According to SCAN+rVV10, the (010) surface of Hf5Ga (Cmmm) (13.1 Å film) (remark: doubtful: it includes the strain energy of another functional's geometry) has a γ_surf of 2.22 J m⁻².
According to r²SCAN, the (10-10) surface of Mg2Cu3P (magnesium copper phosphide) (P6_3/mmc, hexagonal) (film 4.3 angstroms in thickness) has a γ_surf of 1.18 J m⁻².
At the r2SCAN+rVV10 level, a (110)-oriented half-Heusler CdNaAs surface (film 18.4 angstroms in thickness) shows a γ_surf of 0.52 J m⁻².
At the r2SCAN+rVV10 level, the (11-20) surface of Co2PtNiCu4 (P3m1) (5.1 Å film) (remark: doubtful: it includes the strain energy of another functional's geometry) shows a γ_surf of 2.25 J m⁻².
At the GGA-PBEsol level, the (010) surface of MgSiPAs (Cc) (16.5 Å film) shows a γ_surf of 0.80 J m⁻².
According to GGA-PBEsol, the (0001) surface of W-Cu-Al compound WCuAl (P3_112, trigonal) (film 6.4 angstroms in thickness) has a γ_surf of 1.84 J m⁻².
At the r²SCAN level, a (100)-oriented orthorhombic CoYbO3 surface (film 10.8 angstroms in thickness) shows a γ_surf of 1.93 J m⁻².
At the r2SCAN+SOC level, a (10-10)-oriented Ti3Zr3SiAs2 surface (P-62m, hexagonal) (film 6.0 angstroms in thickness) (remark: doubtful: it includes the strain energy of another functional's geometry) shows a γ_surf of 1.96 J m⁻².
According to GGA-PBEsol, a (10-10)-oriented Ti3Zr3GeSi2 surface (P-62m, hexagonal) (film 12.2 angstroms in thickness) has a γ_surf of 2.55 J m⁻².
According to GGA-PBEsol, the (10-10) surface of Co-Ag compound CoAg (P-3m1, trigonal) (film 9.3 angstroms in thickness) has a γ_surf of 1.18 J m⁻².
According to r²SCAN, a (100)-oriented K2CN2 surface (C2/m, monoclinic) (film 5.4 angstroms in thickness) has a γ_surf of 0.26 J m⁻².
According to GGA-PBEsol, the (100) surface of Au-Cu-Ga compound Au5Cu4Ga2 (C2/m, monoclinic) (film 12.8 angstroms in thickness) has a γ_surf of 1.30 J m⁻².